- neutral Si atom interacting with a neutral Sn atom in vacuum, spin-polarized (unrestricted), lowest state found: scalar-relativistic r2SCAN ⟨S²⟩ value at R = 2.2 Å 2.01
- free-standing HfO<sub>2</sub> slab (parent phase: monoclinic P21/c, orientation: (100), cation layers: 6), 2 × (O → NH) per face per cell, cell area 27 Å²: r2SCAN+rVV10 (remark: not checked against measurements) surface energy σ (mean of both faces, relative to the crystal and free NH3 and H2O at 0 K) 3.18 J m⁻², E<sub>form</sub> referenced to monoclinic P21/c bulk and free molecular NH<sub>3</sub> and H<sub>2</sub>O at 0 K 900.1 meV per cation, energy per O-to-NH exchange on the clean film by reaction with NH<sub>3</sub> and loss of H<sub>2</sub>O (products minus reactants) 0.831 eV